Simulation summary

| formula | space group | theory | result |
|---|---|---|---|
| RbMnP2O7 | P21/c | r2SCAN+U | distance between the nearest phosphorus and oxygen atoms 1.48 Å; distance between the nearest manganese and oxygen atoms 1.91 Å; distance between the nearest rubidium and oxygen atoms 2.86 Å |
| PtGeBi | P213 | r2SCAN | distance between the nearest platinum and germanium atoms 2.51 Å; distance between the nearest germanium and bismuth atoms 2.81 Å |
| Au$_2$Ba$_3$Sb$_4$Zn$_2$ | P$\bar{3}$m1, #164 | r2SCAN+rVV10 | distance between the nearest gold and antimony atoms 2.71 Å; distance between the nearest zinc and antimony atoms 2.76 Å; distance between the nearest barium and antimony atoms 3.48 Å |
| Ti6CON | P42nm | r2SCAN | distance between the nearest titanium and carbon atoms 2.07 Å; distance between the nearest titanium and nitrogen atoms 2.07 Å; distance between the nearest titanium and oxygen atoms 2.09 Å |
| BaIn$_2$Pt$_2$ | I4/mmm, #139 | r2SCAN | distance between the nearest platinum and indium atoms 2.70 Å; distance between the nearest barium and platinum atoms 3.57 Å |
| Al$_4$MnRh$_5$ | P4/mmm, #123 | r2SCAN | distance between the nearest rhodium and aluminum atoms 2.53 Å; distance between the nearest manganese and rhodium atoms 2.65 Å |
| AlSi$_2$Zr$_2$ | C2/c, #15 | r2SCAN | distance between nearest silicon atoms 2.40 Å; distance between the nearest aluminum and silicon atoms 2.50 Å; distance between the nearest zirconium and silicon atoms 2.81 Å |
| Mg$_6$Ni$_{16}$Si$_7$ | Fm$\bar{3}$m, #225 | r2SCAN | distance between the nearest nickel and silicon atoms 2.29 Å; distance between the nearest magnesium and nickel atoms 2.70 Å |
| Ce$_2$LiN$_3$ | Immm, #71 | r2SCAN | distance between the nearest lithium and nitrogen atoms 2.23 Å; distance between the nearest cerium and nitrogen atoms 2.30 Å |
| Ba$_8$In$_2$Zn | C2/m, #12 | r2SCAN | distance between the nearest barium and indium atoms 3.54 Å; distance between the nearest barium and zinc atoms 3.54 Å |
| Al$_6$Tc | Cmcm, #63 | r2SCAN | distance between the nearest technetium and aluminum atoms 2.50 Å |
| AlCr$_2$V$_3$ | P4/mmm, #123 | r2SCAN | distance between the nearest vanadium and chromium atoms 2.51 Å; distance between the nearest vanadium and aluminum atoms 2.68 Å |
| Cu$_3$Ga$_4$IrLa$_2$ | P$\bar{4}$m2, #115 | r2SCAN | distance between the nearest copper and gallium atoms 2.48 Å; distance between the nearest iridium and gallium atoms 2.49 Å; distance between the nearest lanthanum and copper atoms 3.26 Å |
| GaPt$_6$Zn$_5$ | Immm, #71 | r2SCAN | distance between the nearest platinum and gallium atoms 2.63 Å; distance between the nearest platinum and zinc atoms 2.64 Å |
| AgGa$_2$In$_8$ | Immm, #71 | r2SCAN | distance between the nearest silver and indium atoms 2.96 Å; distance between the nearest indium and gallium atoms 3.04 Å |
| GaNSc$_2$V | P4/mmm, #123 | r2SCAN | distance between the nearest vanadium and nitrogen atoms 2.02 Å; distance between the nearest scandium and nitrogen atoms 2.18 Å; distance between the nearest scandium and gallium atoms 2.97 Å |
| InSSc$_3$ | Pnma, #62 | r2SCAN | distance between the nearest scandium and sulfur atoms 2.50 Å; distance between the nearest scandium and indium atoms 3.03 Å |
| β-tungsten oxide (O$_{29}$W$_{10}$) | - | r2SCAN+U | distance between the nearest tungsten and oxygen atoms 1.75 Å |
| khibinskite (K$_2$O$_7$Si$_2$Zr) | - | r2SCAN | distance between the nearest silicon and oxygen atoms 1.61 Å; distance between the nearest zirconium and oxygen atoms 2.06 Å; distance between the nearest potassium and oxygen atoms 2.74 Å |
| BiIn2TaO8 | Cmmm | r2SCAN | distance between the nearest tantalum and oxygen atoms 1.96 Å; distance between the nearest bismuth and oxygen atoms 2.04 Å; distance between the nearest indium and oxygen atoms 2.13 Å |
| Li$_2$N$_4$PuU | I$\bar{4}$m2, #119 | r2SCAN | distance between the nearest uranium and nitrogen atoms 2.19 Å; distance between the nearest lithium and nitrogen atoms 2.21 Å; distance between the nearest plutonium and nitrogen atoms 2.26 Å |
| Ga$_2$Mg$_3$Zn$_4$ | C2/m, #12 | r2SCAN | distance between nearest zinc atoms 2.48 Å; distance between the nearest zinc and gallium atoms 2.52 Å; distance between the nearest magnesium and zinc atoms 2.83 Å |
| Bi$_4$Sc$_2$Sr$_3$ | C2/m, #12 | r2SCAN+rVV10 | distance between the nearest scandium and bismuth atoms 2.86 Å; distance between the nearest strontium and bismuth atoms 3.32 Å |
| C$_{16}$H$_{16}$BrNO$_2$ | P$\bar{1}$, #2 | r2SCAN+rVV10 | distance between the nearest carbon and hydrogen atoms 1.08 Å; distance between nearest carbon atoms 1.33 Å; distance between the nearest carbon and oxygen atoms 1.37 Å; distance between the nearest carbon and nitrogen atoms 1.45 Å; distance between the nearest carbon and bromine atoms 1.99 Å |